Within rev-vdW-DF2, WMo3Se8 (P-6m2) is found to have an effective mass of electrons of 0.57 m_0.
Within GGA-PBEsol, HfZrTi2O8 (P422) (ε_[110] = -1.5%, uniaxial) is found to have an effective mass of electrons of 3.07 m_0.